First-principles data

- MoAlB MAB phase: isotropic Eliashberg theory in r2SCAN r2SCAN-based critical temperature within the isotropic Migdal–Eliashberg formalism 0.0 K